First-principles data

[HSE06 + spin-orbit coupling] In0.5Ga0.5P/Al0.6875Ga0.3125As0.4375P0.5625 on GaAs0.5P0.5(001): conduction-band offset (second layer minus the first layer) = -0.180 eV, valence-band offset (first layer minus the second layer) = 0.228 eV, calculated Eg(first layer) = 2.00 eV, calculated Eg(second layer) = 2.05 eV
[r2SCAN with HSE06's edges] ZrSi2O6 in C2/c, partner: Ru(0001), face: (1 1 -1): n-SBH for contact with Ru(0001) (r2SCAN, VBM and CBM from HSE06) = 2.13 eV, p-type Schottky barrier height with Ru(0001) (r2SCAN with HSE06 band edges) = 4.65 eV
[r2SCAN+rVV10] 1T-PdTe2(0001)/rhombohedral RbPrSe2(10-14) stack (remark: this method failed a lab check: work of separation): separation work = 0.369 J m⁻²
[r2SCAN+rVV10] rhombohedral RhF3(01-12)/trigonal AlPO4(10-10) stack: d_min (film–substrate) = 1.73 Å
[r2SCAN+rVV10] tetragonal Sn(110)/rhombohedral BaTiF6(11-20) stack: d_min (film–substrate) = 2.90 Å, dipole potential step across the interface = -0.130 eV
[r2SCAN+rVV10] fcc Au(111)/cubic HfB12(111) stack: separation work = 2.84 J m⁻², d_min (film–substrate) = 2.16 Å, junction contact potential = -0.105 eV
[r2SCAN+rVV10] bilayer with Mg(OH)2 on top of W0.5Mo0.5S2: adhesion energy = 15.2 meV/Å^2, interlayer spacing = 2.41 Å, interlayer dipole step = -0.181 eV
[r2SCAN+rVV10] R-3m NaLuS2(0001) on R-3m NaHF2(01-12): separation work = 0.402 J m⁻², d_min (film–substrate) = 2.25 Å, dipole potential step across the interface = -0.941 eV